DFT results

compound; system; theory; remark; segregation energy relative to a substitutional site in bulk Cu (negative = favorable segregation) [eV]
fcc Cu symmetric tilt Σ5 (210)/[001] GB with W solute; solute at the most compressed Cu site of the GB, 1 atom per 0.86 nm²; r2SCAN; this method missed its lab check; -0.08